Simulation summary

| compound | space group | method | remark | result |
|---|---|---|---|---|
| α-GdB$_{3}$O$_{6}$ | - | r2SCAN | the magnetic order is undecided | maximum atomic magnetic moment μ$_{max}$ 6.88 μB; magnetisation μ$_{0M}$ 0.83 T; energy gain of the FM state over the most stable alternative spin configuration 0.0 meV per magnetic atom |
| vaterite-type YBO$_{3}$ | C2/c, no. 15 | HSE06 | - | calculated bandgap 7.2 eV |
| MgSiAsP | Pmc2$_{1}$, no. 26 | HSE06 | - | calculated direct band gap 1.48 eV |
| Ta$_{2}$W$_{3}$Re$_{2}$Ni$_{2}$ | I4/mmm, no. 139 | r2SCAN | - | crystal density 17.44 g/cm^3; cohesion energy 7.34 eV per atom; total DOS at the Fermi energy 0.38 per eV per atom |
| K$_{2}$SnBr$_{6}$ | R3, no. 146 | r2SCAN+rVV10 | - | magnetic moment 0.0 μ_B/atom |
| Cs$_{2}$BiO$_{2}$I | C2/m, no. 12 | r2SCANh | - | magnetic moment 0.0 μ_B/atom |
| MnNi$_{9}$Ga$_{2}$ | P4/mmm, no. 123 | r2SCAN | - | volume per atom 11 A^3/atom |
| KMnS$_{2}$ | I$\bar{4}$2d, no. 122 | r2SCAN | - | maximum atomic magnetic moment μ$_{max}$ 3.38 μB; magnetisation μ$_{0M}$ 0.00 T; energy gain of the FM state over the most stable alternative spin configuration -22 meV per magnetic atom |
| CsHoCdTe$_{3}$ | Cmcm, no. 63 | r2SCAN | 4f moments left out | magnetic moment 0.0 μ_B/atom |
| LiRuRhSb | P4/nmm, no. 129 | r2SCAN | - | modulus of rigidity (G) 89 GPa; modulus of elasticity 229 GPa |
| LaNi$_{4}$B | P6/mmm, no. 191 | PBE | - | ΔE$_{f}$ -0.4 eV per atom |
| CsGaF$_{3}$ | Fm$\bar{3}$m, no. 225 | HSE06 | - | calculated direct band gap 5.97 eV |
| CaHfO$_{3}$ | Cmcm, no. 63 | r2SCAN | - | crystal density 7.12 g/cm^3; E$_{hull}$ (compound itself excluded from the hull) 65 meV per atom; cohesion energy 6.98 eV per atom |
| K$_{2}$Tc$_{2}$F$_{11}$ | I4/mmm, no. 139 | r2SCAN | - | crystal density 2.97 g/cm^3; E$_{hull}$ (compound itself excluded from the hull) 66 meV per atom; cohesion energy 4.17 eV per atom; total DOS at the Fermi energy 0.28 per eV per atom |
| LiSrAuGe | F$\bar{4}$3m, no. 216 | PBE | - | volume per atom 21 A^3/atom |
| MgFeO$_{2}$(OH) | P$\bar{3}$m1, no. 164 | r2SCAN+rVV10 | - | ΔE$_{f}$ -2.0 eV per atom |